Calculated properties

U2BiN2 in I4/mmm, (101)-oriented surface, 11.0 Å thin film by LDA → magnetic moment per atom 0.62 Bohr magnetons per atom
CeAl2Ge2 in P-3m1 by HSEsol → magnetic moment per atom 0.26 Bohr magnetons per atom
CoAu5In4 in Cm, (010)-oriented surface, 6.6 Å thin film by HSE06 → magnetic moment per atom 0.20 Bohr magnetons per atom
Ti3Co2Cu in P4/mmm, (110)-oriented surface, 4.2 Å thin film by PBEsol → magnetic moment per atom 0.00 Bohr magnetons per atom
Rb2NiCl5 in I4mm, (100)-oriented surface, 10.5 Å thin film by HSE06 → magnetic moment per atom 0.12 Bohr magnetons per atom
L12 Fe3Al by PBEsol → magnetic moment per atom 1.69 Bohr magnetons per atom [experiment: Fe3Al (Fm-3m): saturation moment per atom = 1.3 μB]
CoAl2TeO8 in Cmmm by r2SCAN → magnetic moment per atom 0.08 Bohr magnetons per atom
Co3Cu4 in R3m, (11-20)-oriented surface, 6.2 Å thin film by PBEsol → magnetic moment per atom 0.73 Bohr magnetons per atom
Co2PdAl3 in P4/mmm, (110)-oriented surface, 5.9 Å thin film by GAM → magnetic moment per atom 0.25 Bohr magnetons per atom
Mn2HfWO8 in Cmmm, (010)-oriented surface, 3.5 Å thin film by PBEsol (remark: not the ground state) → magnetic moment per atom 0.67 Bohr magnetons per atom
K2PuCl6 in C2/m, (110)-oriented surface, 5.9 Å thin film by BEEF-vdW → magnetic moment per atom 0.44 Bohr magnetons per atom
Nb2Cu3Al in P63/mmc, (10-10)-oriented surface, 12.8 Å thin film by HSE12s → magnetic moment per atom 0.15 Bohr magnetons per atom
CrPdP, (10-10) thin film, about 11 Å thick, with tungsten in place of the outermost chromium by rev-vdW-DF2 → magnetic moment per atom 0.56 Bohr magnetons per atom
CoAgCu4 in P4mm, (110)-oriented surface, 3.7 Å thin film by r2SCAN+rVV10 → magnetic moment per atom 0.34 Bohr magnetons per atom
MnGaSn in I4/mmm by PBEsol → magnetic moment per atom 0.71 Bohr magnetons per atom
Ir2Ni3Pt9Ag2 in I4/mmm by PBEsol (remark: doubtful) → magnetic moment per atom 0.16 Bohr magnetons per atom